Crystal  Case  Functional  Result
CaCu5-type GdCu5  +2% (0001) biaxial strain  PBE  total density of states (TDOS) at EF 0.632 states/eV per atom; degree of spin polarisation around EF 10.72 %
C15 NaAu2  -1.5% (001) biaxial strain  PBEsol  total density of states (TDOS) at EF 0.240 states/eV per atom; average of the two in-plane principal stresses (tension taken as positive) -1.655 GPa